Au<sub>2</sub>CdSiS<sub>3</sub>Se (Cm) by GW (G0W0@HSE06) -> computed lowest direct band-gap energy E<sub>dir</sub> 1.978 eV, median optical transition energy 5.972 eV
MgLu<sub>2</sub>SiO<sub>6</sub> (R-3) by DFT (PBEsol) -> modulus of rigidity (Hill average) 74.39 GPa, E<sub>Hill</sub> 192.9 GPa, elastic tensor component C<sub>11</sub> 321.1 GPa, elastic tensor component C<sub>12</sub> 127.7 GPa, elastic tensor component C<sub>13</sub> 57.99 GPa
ordered Hg<sub>0.375</sub>Cd<sub>0.625</sub>S<sub>0.875</sub>Se<sub>0.125</sub> (P3m1) by DFT (PBEsol) -> heat of formation -0.44 eV/atom
MnNi<sub>6</sub>Zn (P-6m2), uniaxial strain ε = -3.6% along [1-100] by DFT (PBEsol) (remark: doubtful) -> energy difference ΔE with respect to the unstrained lattice 10.94 meV atom⁻¹